Calculated properties

parallel WSe₂ bilayer whose stacking order changes from AbA BcB to AbA CaC as one layer slides over the other, +4% equibiaxial strain, bottom-up stacking notation, uppercase anions
functional: r2SCAN+rVV10
remark: this method missed its lab check
FK-model width of a shear domain boundary: 3.80 nm

non-crystalline SiO₂, one H2O molecule, static geometry at the minimum-energy site of one simulation cell, centre 2.82 Å from the closest atom of the guest-free glass, closest contact H···O = 2.39 Å
functional: r2SCAN+rVV10
remark: a learned potential made the glass
guest harm. vib. freq. (7th highest, glass fixed): 130 1/cm
guest harm. vib. freq. (8th highest, glass fixed): 120 1/cm
guest harm. vib. freq. (9th highest, glass fixed): 80 1/cm

delta-AuSn (P63/mmc)
functional: r2SCAN + Boltzmann transport with electron-phonon scattering
remark: this method missed its lab check on Hall coefficients for a constant mean free path
ordinary Hall coefficient for B ∥ a and ωcτ ≪ 1 at 295 K (RH < 0 for electrons): -1.55 ×10⁻¹⁰ m³/C
ordinary Hall resistivity per unit field ρH/B at 295 K for weak B along c (negative for electron-like conduction): -1.77 ×10⁻¹⁰ m³/C
ordinary ⟨RH⟩ (295 K, B → 0, orientation average): -1.62 ×10⁻¹⁰ m³/C
phonon-limited μH at 295 K (from directional averages): 14 cm²/(V s)

the gas-phase reaction GeCl3(acac) → GeCl3 + acac, acac: acetylacetonato
functional: a collision-limit estimate on ωB97M(2)//PBE0-D3(BJ)
remark: not checked against measurements
log₁₀ of the upper-bound high-pressure-limit rate coefficient in s⁻¹ at 200 °C: -12.5
log₁₀ of the upper-bound high-pressure-limit rate coefficient in s⁻¹ at 300 °C: -6.7
log₁₀ of the upper-bound high-pressure-limit rate coefficient in s⁻¹ at 400 °C: -2.6

aqueous cleavage of the Si-O bond of Si(OH)2(O⁻)-OSiH3 (a cluster model of SiO2 in an alkali) by acid hydrolysis with H3O⁺, explicit solvation by 3 further H2O, 1 mol dm⁻³ etchant, by an associative mechanism
functional: LC-ωPBE-D3(BJ)/SMD//B3LYP-D4
remark: this method missed its lab check; the change with temperature is unreliable
decadic logarithm of the Eyring–Polanyi rate per bond in s⁻¹ at 80 °C with etchant at 1 mol dm⁻³: 2.0
decadic logarithm of the Eyring–Polanyi rate per bond in s⁻¹ at 160 °C with etchant at 1 mol dm⁻³: 3.7

gaseous Ti(OH), name: hydroxotitanium
functional: ωB97M-V//ωB97X-D3(BJ)
remark: a ground state's spin is unsure
energy change of the cation on relaxation from the neutral geometry: -0.08 eV
ΔE for anion relaxation from the neutral equilibrium structure: -0.05 eV

Si on Zn's site with added H near the interface of amorphous Al2O3 on amorphous InGaZn4O7, 2.6 Å into the amorphous InGaZn4O7 from interface 1
functional: HISS
remark: one site in one model; a metastable level in HSE06; the glass itself may hold the carrier; the same calculation in HSE06 missed its lab check
trap energy ET − EV for the +2/+1 transition, with respect to the a-InGaZn₄O₇ valence band: 2.41 eV

gas-phase reaction Hf(CH3)2Cp2 + SiH(NH2)3 → HfH(CH3)Cp2 + Si(CH3)(NH2)3, second reactant: a molecular model of a hydride on nitride; surface modeled: silicon nitride
functional: ωB97X-D3(BJ)
Hf–C bond distance (reacting bond, first reactant): 2.25 Å
Hf–C Mayer bond order in the first reactant (reacting bond): 1.07
atomic charge of Hf in the first reactant from Hirshfeld population analysis: 0.53 e
R_Si–H (reacting bond in reactant 2): 1.49 Å
MBO of the reacting Si–H bond in reactant 2: 0.95
Hirshfeld partial charge on the Si atom of the second reactant: 0.42 e